GGA-PBEsol gives monoclinic ordered Ga0.5Al0.5As (space group Cm) an average bond length from As to its 4 closest atoms of 2.456 angstrom.

GGA-PBEsol gives monoclinic ordered Ga0.5Al0.5As0.5P0.5 (space group Pm) (3 + 3 superlattice) an average bond length from As to its 4 closest atoms of 2.441 angstrom and an average bond length from P to its 4 closest atoms of 2.375 angstrom.

GGA-PBE predicts that orthorhombic BaNi2AsP (space group Cmmm) (1 + 1 superlattice) has an average bond length from As to its 4 closest atoms of 2.397 angstrom.

GGA-PBE predicts that orthorhombic ordered GaSb0.5As0.5 (space group Pmn2_1) (2 + 2 superlattice) has an average bond length from As to its 4 closest atoms of 2.525 angstrom.